When a neutral Al-on-In antisite in Sc2InAlO6 [R3] (40-atom cell, from the pure elements) is calculated with SCAN (remark: doubtful: it includes the strain energy of another functional's geometry), the E_form is -3.06 eV. When a neutral In self-interstitial in In5P3AsSb [Cm, monoclinic] (30-atom simulation cell, with respect to the elemental phases) is calculated with optB88-vdW (remark: doubtful: it includes the strain energy of another functional's geometry), the E_form is 2.19 eV. When a neutral Os vacancy in FeSi-type OsSi (Os-rich limit, 32-atom supercell) is calculated with SevenNet-l3i5 (machine-learned potential), the E_form is 0.43 eV. We ran LAK on a neutral Li vacancy (next to 4 Li and 4 Pb) in Li3Pb [Fm-3m] (32-atom cell, Pb-rich) (remark: doubtful: it includes the strain energy of another functional's geometry) and found that its E_form is 0.56 eV. When neutral F at an interstitial site in cotunnite-type CaH2 (Ca-rich limit, 24-atom supercell) is calculated with rSCAN (remark: doubtful: it includes the strain energy of another functional's geometry), the E_form is -3.47 eV. When a neutral N self-interstitial in In2GaAlN4 [I-4, tetragonal] (32-atom simulation cell, with respect to the elemental phases) is calculated with DFT (r2SCAN) (remark: doubtful: it includes the strain energy of another functional's geometry), the E_form is 3.94 eV. When a neutral N vacancy (next to 3 Al and 3 Sc) in Sc3Al2N5 [C2/m, monoclinic] (30-atom simulation cell, with respect to the elemental phases) is calculated with DFT (r2SCAN) (remark: doubtful: it includes the strain energy of another functional's geometry), the E_form is 4.14 eV. When neutral antisite In on the As sublattice (site 2 of 3) in InAlPAs [Pm, monoclinic] (24-atom simulation cell, with respect to the elemental phases) is calculated with AM05 (remark: doubtful: it includes the strain energy of another functional's geometry), the E_form is 2.57 eV. When a neutral N vacancy (site 1 of 8) in InGaAl6N8 [Pm] (32-atom cell, from the pure elements) is calculated with SevenNet-l3i5+D3(BJ) (machine-learned potential), the E_form is 4.74 eV. When neutral antisite Ti on the Ag sublattice in BaAg2TiS4 [I222, orthorhombic] (32-atom simulation cell, with respect to the elemental phases) is calculated with PET-OMat-S (machine-learned potential), the E_form is -0.48 eV. When a neutral N vacancy (site 1 of 2) in Ti2NbN3 [Immm, orthorhombic] (30-atom simulation cell, with respect to the elemental phases) is calculated with PET-MAD-S 1.6 (machine-learned potential), the E_form is 1.89 eV. We ran DFT (r2SCAN) on a neutral O vacancy in Ba2LaTaO6 [R-3, rhombohedral] (30-atom simulation cell, with respect to the elemental phases) and found that its E_form is 6.77 eV. We ran DFT (PBEsol) on a neutral Te vacancy in wurtzite MgTe [P63mc] (36-atom cell, Te-rich) and found that its E_form is 3.42 eV. When a neutral W vacancy in VWS4 [P-6m2, hexagonal] (24-atom simulation cell, with respect to the elemental phases) is calculated with PBE+D3(BJ), the E_form is 6.44 eV. We ran rVV10 on a neutral C vacancy (site 2 of 3) in SnC [P63mc] (36-atom cell, Sn-rich) (remark: doubtful: it includes the strain energy of another functional's geometry) and found that its E_form is 1.99 eV. When a neutral Cu interstitial in SiGe [I-4m2] (30-atom cell, Si-rich) is calculated with DFT (PBE), the E_form is 1.58 eV. When a neutral As self-interstitial in Al2AsBi [P3m1, trigonal] (36-atom simulation cell, with respect to the elemental phases) is calculated with AM05 (remark: doubtful: it includes the strain energy of another functional's geometry), the E_form is 1.05 eV. When neutral antisite Mo on the Se sublattice (site 1 of 7) in W2Mo2Se7Te [Cm, monoclinic] (24-atom simulation cell, with respect to the elemental phases) is calculated with rVV10, the E_form is 4.81 eV. We ran DFT (PBE) on a neutral N self-interstitial in willemite-II Si3N4 [I-43d, cubic] (Si-rich limit, 28-atom supercell) (remark: doubtful: it includes the strain energy of another functional's geometry) and found that its E_form is 6.91 eV. When neutral antisite N on the C sublattice in TiHfCN [R3m, rhombohedral] (28-atom simulation cell, with respect to the elemental phases) is calculated with rev-vdW-DF2 (remark: doubtful: it includes the strain energy of another functional's geometry), the E_form is -2.02 eV. When a neutral B vacancy in CaB6 [Pm-3m, cubic] (B-rich limit, 56-atom supercell) is calculated with DFT (PBE) (remark: doubtful: it includes the strain energy of another functional's geometry), the E_form is 4.46 eV. When a neutral Si vacancy (site 7 of 15) in GeSi15 [Cm, monoclinic] (Si-rich limit, 48-atom supercell) is calculated with MACE-MPA-0 (machine-learned potential), the E_form is 2.20 eV. We ran DFT (PBEsol) on neutral O at an interstitial site in hexagonal WN [P-6m2, hexagonal] (W-rich limit, 36-atom supercell) and found that its E_form is 3.49 eV. When a neutral Al vacancy in InAlN2 [P3m1] (36-atom cell, from the pure elements) is calculated with MACE-MPA-0 (machine-learned potential), the E_form is 7.96 eV.